Crystal & System & Theory & Remark & Formation energy per atom relative to the bulk metal [eV] & Mean adsorption energy per atom relative to free atoms (positive = exothermic) [eV] \\
\hline
Ru_6 supported on α-cristobalite SiO2(101) at a surface NH2 coverage of 4.9 nm⁻² & best structure from the search, no reaction with the substrate & PBEsol & the same calculation in r2SCAN+rVV10 missed its lab check; an atom lies within the surface; may include a change of the surface itself; a cluster reacted with the surface in this method; the flat form may be barely stable, or a saddle; the surface is metastable, as it has a lower form; the flat form isn't level & 3.01 & 4.76 \\